According to SOGGA, Pd<sub>2</sub>Co(001) (I4/mmm, No. 139) (5.5 Å thick) (remark: doubtful: it includes the strain energy of another functional's geometry) has a surface energy of 1.9 J/m².

According to PBEsol, ReCs<sub>2</sub>FBr<sub>5</sub>(100) (I4mm, No. 107) (7.5 Å thick) (remark: not the ground state) has a surface energy of 0.1 J/m².

According to AM05, Sn<sub>2</sub>CuAuPd(11-20) (P3m1, No. 156) (4.4 Å thick) (remark: doubtful: it includes the strain energy of another functional's geometry) has a surface energy of 0.9 J/m².

At the HISS level, In<sub>3</sub>ZnAg<sub>3</sub>(0001) (P6<sub>3</sub>/mmc, No. 194) (6.7 Å thick) (remark: doubtful: it includes the strain energy of another functional's geometry) shows a surface energy of 0.8 J/m².

According to PBEsol, the (110) surface of Sc3Rh2Ag (P4/mmm) (6.8 Å film) has a surface energy of 1.5 J/m².

According to SG4, Nb<sub>4</sub>O<sub>5</sub>(001) (P4<sub>2</sub>/nmc, No. 137) (4.8 Å thick) (remark: doubtful: it includes the strain energy of another functional's geometry) has a surface energy of 2.2 J/m².

At the GAM level, AlFeMnTi(110) (F-43m, No. 216) (6.2 Å thick) (remark: doubtful: it includes the strain energy of another functional's geometry) shows a surface energy of 2.3 J/m².

According to LDA, the (101) surface of Ag4Al (I4/m) (10.2 Å film) (remark: doubtful: it includes the strain energy of another functional's geometry) has a surface energy of 1.4 J/m².

According to HSE06, Pd<sub>12</sub>Mo(001) (Im-3, No. 204) (11.0 Å thick) (remark: doubtful: it includes the strain energy of another functional's geometry) has a surface energy of 1.6 J/m².

According to SevenNet-0 (machine-learned potential), Pd<sub>8</sub>W(110) (I4/mmm, No. 139) (5.8 Å thick) has a surface energy of 1.4 J/m².

According to PBEsol, Mg<sub>3</sub>S<sub>2</sub>Se(010) (Cc, No. 9) (18.3 Å thick) has a surface energy of 0.6 J/m².

At the SCAN+rVV10 level, the (11-20) surface of Sn2AsTe (R3m) (6.1 Å film) (remark: doubtful: it includes the strain energy of another functional's geometry) shows a surface energy of 0.5 J/m².

At the rVV10 level, CrBaO<sub>4</sub>(001) (Cmcm, No. 63) (15.9 Å thick) (remark: doubtful: it includes the strain energy of another functional's geometry) shows a surface energy of 0.4 J/m².

According to PET-OMat-S (machine-learned potential), the (100) surface of LaPtAuSi2 (P4/nmm) (6.5 Å film) has a surface energy of 1.2 J/m².

According to r2SCAN+SOC, CdBa<sub>2</sub>(110) (I4/mmm, No. 139) (8.9 Å thick) has a surface energy of 0.4 J/m².

At the r2SCAN level, InPt<sub>2</sub>Ba<sub>2</sub>(010) (C2/c, No. 15) (12.4 Å thick) shows a surface energy of 0.8 J/m².

At the r2SCAN level, Cu<sub>2</sub>Pd<sub>5</sub>Ti(100) (I4/mmm, No. 139) (3.9 Å thick) shows a surface energy of 1.7 J/m².

According to PBEsol, the (110) surface of ScPt5Zn4 (P4/mmm) (8.2 Å film) has a surface energy of 1.7 J/m².

At the r2SCAN level, Mo<sub>5</sub>Ta<sub>2</sub>(10-11) (R-3m, No. 166) (11.4 Å thick) shows a surface energy of 3.4 J/m².

According to r2SCAN+SOC, the (100) surface of EuC2 (I4/mmm) (3.8 Å film) (remark: doubtful: it includes the strain energy of another functional's geometry) has a surface energy of 1.0 J/m².

According to r2SCAN, Zn<sub>3</sub>Au<sub>2</sub>Nb(101) (P4/mmm, No. 123) (5.5 Å thick) has a surface energy of 1.3 J/m².

At the HISS level, Ru<sub>3</sub>Ti<sub>5</sub>(110) (P4/mmm, No. 123) (6.5 Å thick) (remark: doubtful: it includes the strain energy of another functional's geometry) shows a surface energy of 2.7 J/m².

According to HISS, the (100) surface of Cs2OsO2Cl4 (I4/mmm) (10.8 Å film) (remark: doubtful: it includes the strain energy of another functional's geometry) has a surface energy of 0.1 J/m².

According to rMS-RPBEl, B19 PtMo(110) (5.8 Å thick) (remark: doubtful: it includes the strain energy of another functional's geometry) has a surface energy of 2.9 J/m².

According to r2SCAN, Al<sub>4</sub>InAs<sub>3</sub>Sb<sub>2</sub>(010) (Cm, No. 8) (8.4 Å thick) has a surface energy of 0.7 J/m².

According to BEEF-vdW, AlGaBaTe<sub>4</sub>(100) (P4/nbm, No. 125) (12.6 Å thick) has a surface energy of 0.2 J/m².

At the r2SCAN level, the (001) surface of KNO2 (P21/c) (13.4 Å film) shows a surface energy of 0.1 J/m².

According to HSE06, AgLaF<sub>4</sub>(101) (P4/mmm, No. 123) (6.6 Å thick) has a surface energy of 0.3 J/m².

According to BEEF-vdW, HgCd<sub>4</sub>Te<sub>5</sub>(100) (I-4m2, No. 119) (9.2 Å thick) (remark: doubtful: it includes the strain energy of another functional's geometry) has a surface energy of 0.2 J/m².

According to LDA, AlPt<sub>2</sub>MgBa(100) (I-4m2, No. 119) (4.3 Å thick) (remark: doubtful: it includes the strain energy of another functional's geometry) has a surface energy of 1.2 J/m².

At the PBEsol level, Sn<sub>3</sub>Ag<sub>2</sub>Se<sub>8</sub>(110) (C2/m, No. 12) (13.0 Å thick) shows a surface energy of 0.1 J/m².

At the TPSS level, TlKCl<sub>4</sub>(001) (I4<sub>1</sub>/a, No. 88) (11.3 Å thick) (remark: doubtful: it includes the strain energy of another functional's geometry) shows a surface energy of 0.0 J/m².